Computed values

A Ga atom (bonded to 4 O at 1.82 to 1.86 Å) (the 3rd highest in coupling of 3 such) in amorphous multicomponent oxide with In, Ga and Zn cations in a mole ratio of 1:3:2 (non-defective cell, melt-quench realization 7) was studied in r2SCAN with semicore states (remark: such values missed their lab check; a learned potential made the glass; the sign means little, as η is near 1), where its ⁷¹Ga C_Q equals -15.4 MHz.
a wurtzite GaN (10$\bar{1}$0) slab model (space group P63mc, 6 cation layers, no substrate) (5 adsorbed H$_{2}$O per face in a 2×1 cell (33 Å²)) was studied in r2SCAN on r2SCAN+rVV10 geometries (remark: not checked against measurements), where its relative energy (bulk P63mc wurtzite plus free H$_{2}$O at 0 K set to zero) equals -261.7 meV per cation.
A Cl atom (in AlCl2; bonded to Al) of reacted AlCl3 (split into AlCl2 (on O) and Cl (on Si)) on dehydrated amorphous SiO$_{2}$ with strained, exposed Si sites and 1.4 free OH/nm² (at a coverage of 0.69/nm²) was studied in r2SCAN ΔSCF on r2SCAN+rVV10 geometries (remark: its lab check passed, but had no case like this; one small patch, and a learned potential made the glass; the surface is metastable, as it has a lower form; other products may be lower), where its BE(Cl 2p3/2) relative to E$_{vac}$ of the surface prior to adsorption (single-line experimental calibration) equals 204.62 eV.
Within LC-ωPBE-D3(BJ)/SMD//B3LYP-D4, Si–Br bond cleavage in SiH$_{3}$-Br by OH⁻ in aqueous solution (reactants plus 3 explicit H2O, etchant conc. 1 M, direct non-adduct route) (remark: this method missed its lab check; rough, as its top isn't a saddle) is found to have a ΔG‡ at 25 °C (maximum rise in G from the reactants or any prior minimum) of 31.1 kJ mol⁻¹ and a log10 k (Eyring, per bond, k in s⁻¹, 25 °C, 1 M etchant) of 7.3.
An O atom (bonded to 2 In, 1 Ga and 1 Zn; 2.88 Å from the defect) at an O vacancy holding one H (charge -1; as H on metal; the missing O was bonded to 2 In and 2 Zn; nearest metals Zn at 1.8 Å, In at 2.1 Å, Zn at 2.1 Å, In at 2.4 Å and Ga at 3.3 Å) in InGaZnO$_{4}$ (amorphous, quench rate = 270 K/ps) was studied in LAK on r2SCAN geometries (remark: such values missed their lab check; a learned potential made the glass; it may ionize in a larger cell; metals trap two of the electrons, and in HSE06 such forms are almost never as stable as charge +1), where its electric quadrupole coupling constant C_Q of the O-17 nucleus equals -2.39 MHz.
Within ωB97M-V//r2SCAN+rVV10, the reaction O-H* + HfI4 → O-HfI3* + HI at a full inhibitor layer of ethanol (bound by EtOH + OH* → C2H5O* + H2O; 5.9 per nm²) on a-HfO$_{2}$ with a surface OH coverage of 6.7 per nm² (1.19 nm² supercell) (remark: not checked against measurements; one patch of a glass that a learned potential made) is found to have a ΔE$_{rxn}$ (separated reactants → adsorbed products) of -0.55 eV.
the gas-phase dissociative electron attachment e⁻ + TaF2(OH) → TaF2⁻ + OH was studied in CCSD(T)//ωB97X-D3(BJ) (remark: not checked against measurements; a ground state's spin is unsure), where its 0 K thermochemical threshold energy equals 4.14 eV.
the reaction SiH2N(CH3)2* → N(CH3)2* + SiH2* on Si-terminated CoSi2(111) was studied in optB88-vdW//rev-vdW-DF2 (remark: not checked against measurements), where its ΔE$_{rxn}$ (species adsorbed separately) equals 0.35 eV.
Within r2SCAN+rVV10, wurtzite-structure AlN containing 16.7 at.% gallium and 16.7 at.% gadolinium relative to total cations (0 GPa, Al$_{32}$Ga$_{8}$Gd$_{8}$N$_{48}$ quasirandom supercell, single configuration) is found to have a mean Z*$_{⊥}$(N), perpendicular to c of -2.71 e and a mean Z*$_{∥}$(N), parallel to c of -2.83 e.
Within r2SCAN on r2SCAN+rVV10 geometries, Cr replacing Ga at the 180° (10$\bar{1}$0) DW in wurtzite-phase GaN (IDB* (zigzag) domain wall, total defect charge q = 0, one per 99 Å² of wall area, no bowing or kinks during wall motion) (remark: not checked against measurements) is found to have an energy barrier for the domain wall to step through the defect in the easier direction of 3.033 eV, an energy barrier for the domain wall to step through the defect in the harder direction of 3.274 eV, an E$_{a}$ for domain-wall motion past the defect (overall, easy direction) of 3.681 eV, an overall activation energy for the domain wall to cross the defect, harder direction of 3.691 eV and an E$_{b}$ of the pristine domain wall (same wall area) of 3.418 eV.
Within HSE06-D3(BJ) on r2SCAN+rVV10 geometries, a bilayer of WSSe (Se-W-S from the bottom) on MoSSe (Se-Mo-S from the bottom) in AbA BcB stacking (sites lettered from the bottom, anions in capitals, strained to a common lattice) (remark: not checked against measurements) is found to have a potential step (top vacuum minus bottom vacuum) of -1488.2 mV.
The reaction O-H* + Mo(NMe2)4 → O-Mo(NMe2)3* + HNMe2 (Mo(NMe2)4 = tetrakis(dimethylamido)molybdenum) at a full inhibitor layer of aniline (bound by aniline + OH* → C6H6N* + H2O; 4.5 per nm²), less one molecule per cell, on amorphous Al2O3 with 7.2 OH per nm² (1.11 nm² cell, gas at 10 Pa) was studied in transition-state theory on rev-vdW-DF2//r2SCAN+rVV10 (remark: not checked against measurements; from a constrained structure, not a true saddle; one patch of a glass that a learned potential made; the final products' energy is unknown; the slab has a lower form; with estimated vibrations), where its log10 of the site-normalized net reaction rate in s⁻¹ at 150 °C, with competing channels neglected equals -60.4, its log10 of the site-normalized net reaction rate in s⁻¹ at 250 °C, with competing channels neglected equals -49.9 and its log10 of the site-normalized net reaction rate in s⁻¹ at 350 °C, with competing channels neglected equals -42.7.
Within r2SCAN-D4//ωB97X-D3(BJ), the gas-phase dissociative electron attachment e⁻ + Al(vinyl)Cl2 → Al(vinyl)Cl⁻ + Cl (remark: not checked against measurements) is found to have a 0 K thermochemical threshold energy of 3.58 eV.
Within RPBE//rev-vdW-DF2, the surface reaction MoO$_{2}$Cl$_{2}$* + SiH$_{3}$* ⟶ MoO$_{2}$Cl* + SiH$_{3}$Cl* on the Si-terminated tetragonal MoSi$_{2}$(112) slab (remark: this method puts whole depositions too far uphill; the surface itself rearranges) is found to have a ΔE$_{rxn}$ (species adsorbed separately) of -0.13 eV.
Within PBEsol, a cluster of 3 tantalum atoms on a bare (10$\bar{1}$0)-oriented wurtzite ZnO substrate (lowest-energy isomer located, incl. any surface reaction) (remark: the same calculation in r2SCAN+rVV10 missed its lab check; may include a change of the surface itself; it reacts with the surface, and a lower structure may well be missing) is found to have a per-atom dissociation energy of the supported cluster into isolated adatoms of 0.82 eV, an E$_{form}$ per atom (vs. bulk metal) of -0.43 eV and a mean adsorption energy per atom relative to free atoms (positive = exothermic) of 9.36 eV.
a pair of neutral O atoms in vacuum (lowest electronic state found, head-on collision, vs. center-of-mass energy) was studied in scalar-relativistic LDA (remark: not checked against measurements; the basis may hold a barely bound electron too tightly), where its minimum interatomic separation R$_{min}$ in a collision at 30 eV equals 0.714 Å.
acac adlayer/NiAl(110) (Al/Ni termination) (0.94 nm² cell, acac: acetylacetonate) was studied in optB88-vdW//rev-vdW-DF2 (remark: not checked against measurements; the surface itself rearranges; at best metastable in rev-vdW-DF2; may be far too high, as forms that rebuild the surface were set aside), where its average formation energy ΔE$_{form}$ per adsorbed species at 5.3 adsorbates/nm², with gaseous CH$_{4}$, H$_{2}$O and H$_{2}$ as references equals 4.88 eV.
benzotriazole adsorbed on bare RuAl(110) (molecularly adsorbed at 1.00 per nm²) was studied in vdW-DF2, where its shortest N-Ru bond length between adsorbate and surface equals 2.11 Å.
A C atom (in C3H5O2; bonded to 2 H and 2 C) of reacted EtCOOH (split into C3H5O2 (on Zr) and H (on O)) on hydroxylated monoclinic ZrO2(-111), with 4.5 bridging OH per nm² (coverage 0.75 per nm²) was studied in HSE06 ΔSCF on r2SCAN+rVV10 geometries (remark: its lab check passed, but had no case like this; other products may be lower), where its BE(C 1s) relative to E$_{vac}$ of the surface prior to adsorption (single-line experimental calibration) equals 289.92 eV.
Within PBEsol, CuZrSiP (space group #129) (after r2SCAN structural relaxation) is found to have an a-axis ρ₀λ figure of merit in the constant-mean-free-path approximation of 26.2 ×10⁻¹⁶ Ω m², a ρ₀λ product along c (constant mean free path approximation) of 51.5 ×10⁻¹⁶ Ω m² and a ρ·λ (constant-MFP model, with ρ taken as 3/Tr σ) of 31.3 ×10⁻¹⁶ Ω m².
the elementary step Mo(OH)Cl$_{4}$* + * → MoOCl$_{4}$* + H* on Mo(111) was studied in r2SCAN+rVV10//rev-vdW-DF2 (remark: the same calculation in rev-vdW-DF2 missed its lab check; only an estimate, as no saddle converged; a reactant or product has no intact minimum; further bonds break past the saddle), where its activation energy from the adsorbed reactant equals 1.43 eV.
NiCp adsorbed on Ni-terminated δ-Ni2Si(100) (axes b < a < c) was studied in rev-vdW-DF2, where its minimum adsorbate–surface Ni–Si distance equals 2.28 Å, its shortest Ni(adsorbate)–Ni(surface) bond length equals 2.43 Å, its minimum adsorbate–surface C–Ni distance equals 2.06 Å, its length of the longest C-C bond within the adsorbed species equals 1.48 Å and its maximum Ni-C bond length within the adsorbate equals 2.15 Å.
Within rev-vdW-DF2, a 5-layer stack of WS2 in AbA BcB CaC BcB AbA stacking (sites lettered from the bottom, anions in capitals) (remark: not checked against measurements) is found to have a theoretical electronic band gap of 1.07 eV.
Within rev-vdW-DF2, adsorbed Hf(NH$_{2}$)(HI)I$_{3}$ on Hf/N-terminated HfN(100) (remark: the program warned about an electronic state) is found to have a d(Hf–N) in the adsorbate of 2.20 Å and a d(N–H) in the adsorbate of 1.03 Å.
Within r2SCAN, a Zn atom (bonded to 4 O; 3.36 Å from the defect) at interstitial H (charge +1; as a hydroxyl; nearest metals Zn at 2.4 Å, Zn at 2.6 Å, In at 2.7 Å, In at 2.9 Å and Zn at 3.0 Å) in amorphous multicomponent oxide with In, Ga and Zn cations in a mole ratio of 5:1:6 (remark: such values missed their lab check; a learned potential made the glass) is found to have a ⁶⁷Zn NMR quadrupolar coupling parameter C_Q of 27.6 MHz and a η (EFG) of 0.64.
Within r2SCAN+rVV10, the β-Si$_{3}$N$_{4}$(0001) surface bearing 6.0 NH$_{2}$ and 6.0 NH per nm², with adsorbed WCl$_{6}$ (molecularly adsorbed at 0.67 per nm²) (remark: not checked against measurements; the gap nearly closes, so it's sensitive to the cell and method) is found to have an adsorption energy, defined as E(adsorbate/surface) − E(surface) − E(free adsorbate) of -0.78 eV.
Within LAK, Li7Pb2 (space group P-3m1) (r2SCAN structure) is found to have an average Fermi velocity of 7.44 ×10⁵ m/s.
the aqueous cleavage of the Si-Si bond of Si(SiH3)2(OH)-SiH3 (a cluster model of silicon) by HF (no further explicit waters, etchant at 1 mol/L, direct path with no adduct) was studied in DLPNO-CCSD(T)/CBS//B3LYP-D4 plus ωB97M-V/SMD solvation (remark: this method missed its lab check; the change with temperature is unreliable), where its log10 k (Eyring, per bond, k in s⁻¹, 80 °C, 1 M etchant) equals -14.2.
a wurtzite Al$_{0.67}$Sc$_{0.33}$N(0001) film sandwiched between two Mo(110) electrodes under short-circuit boundary conditions (8 cation planes thick, ordered alloy with zigzag chains of the rarer cation, bcc Mo strained to fit the film, abrupt single-domain model, with 2/3 N added for each outermost cation at its top interface) was studied in LDA on r2SCAN+rVV10 geometries (remark: not checked against measurements; an electrode reconstructed; such voltages were far off in lab checks, mostly with the wrong sign), where its V$_{bi}$ at D = 0 (top electron barrier minus bottom) equals 0.45 V.
Within r2SCAN+rVV10, antipolar orthorhombic Pbca Hf$_{0.5}$Zr$_{0.5}$O$_{2}$ with a germanium cation fraction of 6.25% (epitaxially strained to the (111) plane of the polar phase at +2% biaxial strain, in its own lowest-energy orientation, single Hf$_{15}$Zr$_{15}$Ge$_{2}$O$_{64}$ SQS) is found to have an effective coordination number of Ge of 5.1, a d$_{mean}$(Ge), bond length of 1.914 Å, an effective coordination number of Hf of 6.8, a d$_{mean}$(Hf), bond length of 2.146 Å, an effective coordination number of Zr of 6.7 and a d$_{mean}$(Zr), bond length of 2.158 Å.
gaseous InMe3 (name: trimethylindium (TMIn)) was studied in ωB97M-V//ωB97X-D3(BJ), where its ΔE for cation relaxation from the neutral equilibrium structure equals -1.06 eV.
An O atom (bonded to 2 In, 1 Ga and 1 Zn at 1.91 to 2.26 Å) in amorphous multicomponent oxide with In, Ga and Zn cations in a mole ratio of 2:1:1 (non-defective cell, melt-quench realization 5) was studied in LAK on r2SCAN geometries (remark: such values missed their lab check; a learned potential made the glass; the sign means little, as η is near 1), where its electric quadrupole coupling constant C_Q of the O-17 nucleus equals -2.26 MHz.